With DFT-r2SCAN, we obtain for a monoclinic Mg2Zn4S3Te3(010) slab (Cm) (18.5-Å-thick slab) a mean nearest-neighbour (NN) spacing of 2.414 angstrom, a film thickness measured between the outermost atomic centers of 17.65 angstrom and a smallest interatomic separation of 2.242 angstrom. Calculations on a 2D sheet of rhombohedral Sb2SSeTe (R3m) (1L) with PBE+D3(BJ) yield a mean nearest-neighbour (NN) spacing of 2.854 angstrom, a height difference Δz between the highest and lowest atoms of 6.876 angstrom and a lattice parameter a of 4.039 angstrom. Calculations on a (111)-oriented slab of Al3Ag (thickness ~9 Å, Sn replacing the outermost Ag atoms) with DFT-PBEsol yield a mean nearest-neighbour (NN) spacing of 2.838 angstrom, a height difference Δz between the highest and lowest atoms of 8.765 angstrom and a distance from a substituted site to the nearest host atom in the film of 2.982 angstrom. Calculations on the (100) surface of TaNO (C2/m) (18.6 Å film) with DFT-PBEsol yield a mean nearest-neighbour (NN) spacing of 1.932 angstrom, a film thickness measured between the outermost atomic centers of 17.12 angstrom and a smallest interatomic separation of 1.883 angstrom. With DFT-r2SCAN, we obtain for the (110) surface of PtAgCu2 (Pmm2) (8.8 Å film) a mean nearest-neighbour (NN) spacing of 2.588 angstrom, a film thickness measured between the outermost atomic centers of 6.990 angstrom and a smallest interatomic separation of 2.556 angstrom. With DFT-PBEsol, we obtain for the (11-20) surface of InAuNiSn (P3m1) (6.2 Å film) a mean nearest-neighbour (NN) spacing of 2.575 angstrom, a film thickness measured between the outermost atomic centers of 4.112 angstrom and a smallest interatomic separation of 2.540 angstrom. Calculations on an orthorhombic TaVNbWO8(010) slab (Imm2) (10.2-Å-thick slab) with DFT-PBEsol yield a mean nearest-neighbour (NN) spacing of 1.918 angstrom, a film thickness measured between the outermost atomic centers of 9.519 angstrom and a smallest interatomic separation of 1.795 angstrom. With DFT-PBEsol, we obtain for an orthorhombic Zr3RhCu2(100) slab (Cmmm) (4.5-Å-thick slab) a mean nearest-neighbour (NN) spacing of 2.610 angstrom, a film thickness measured between the outermost atomic centers of 2.619 angstrom and a smallest interatomic separation of 2.560 angstrom. With DFT-PBE, we obtain for a trigonal Cd3Zn3TeS2Se3(10-10) slab (P31m) (6.3-Å-thick slab) a mean nearest-neighbour (NN) spacing of 2.424 angstrom, a film thickness measured between the outermost atomic centers of 4.491 angstrom and a smallest interatomic separation of 2.270 angstrom. With DFT-PBEsol, we obtain for the (11-20) surface of PtTe2 (P-3m1) (10.1 Å film) a mean nearest-neighbour (NN) spacing of 2.602 angstrom, a film thickness measured between the outermost atomic centers of 7.942 angstrom and a smallest interatomic separation of 2.581 angstrom. Calculations on the (10-10) surface of TiMoN2 (P-3m1) (7.3 Å film) with DFT (LDA) yield a mean nearest-neighbour (NN) spacing of 2.057 angstrom, a film thickness measured between the outermost atomic centers of 6.068 angstrom and a smallest interatomic separation of 1.972 angstrom. With DFT-PBEsol, we obtain for a monoclinic Au5CuSn6(100) slab (C2/m) (19.8-Å-thick slab) a mean nearest-neighbour (NN) spacing of 2.732 angstrom, a film thickness measured between the outermost atomic centers of 18.21 angstrom and a smallest interatomic separation of 2.600 angstrom. Calculations on a CsCl-type ScAl(110) slab (11.8-Å-thick slab) with DFT-PBEsol yield a mean nearest-neighbour (NN) spacing of 2.885 angstrom, a film thickness measured between the outermost atomic centers of 9.739 angstrom and a smallest interatomic separation of 2.848 angstrom. Calculations on a trigonal AgSbSeTe(11-20) slab (P3m1) (4.2-Å-thick slab) with DFT-PBE yield a mean nearest-neighbour (NN) spacing of 2.642 angstrom, a film thickness measured between the outermost atomic centers of 3.196 angstrom and a smallest interatomic separation of 2.614 angstrom. With DFT-r2SCAN, we obtain for an orthorhombic BAl2P2As(100) slab (Imm2) (3.7-Å-thick slab) a mean nearest-neighbour (NN) spacing of 2.055 angstrom, a film thickness measured between the outermost atomic centers of 2.298 angstrom and a smallest interatomic separation of 1.923 angstrom. Calculations on the (001) surface of AgReO4 (I41/a) (11.6 Å film) with DFT-r2SCAN yield a mean nearest-neighbour (NN) spacing of 1.874 angstrom, a film thickness measured between the outermost atomic centers of 10.74 angstrom and a smallest interatomic separation of 1.734 angstrom.